amorphous HfO$_2$ with 6.7 OH/nm², reaction C5H7O2* + H2O → Hacac + OH* at a full inhibitor layer of acetylacetone (enol) (bound by Hacac + OH* → C5H7O2* + H2O; 3.3 per nm²), 1.19 nm² supercell | rev-vdW-DF2//r²SCAN+rVV10 (remark: r2SCAN+rVV10 missed its lab check on layers' densities and losses; one patch of a glass that a learned potential made; the gaseous product is hardly bound there) | reaction energy from the separated reactants to the adsorbed products 1.10 eV